First-principles data

tungsten trioxide [Cmcm] (uniaxially strained by -3% along [100], zero transverse strain) was studied in MACE-MPA-0 (machine-learned potential) (remark: without LO-TO splitting), where its top optical phonon equals 877 cm-1.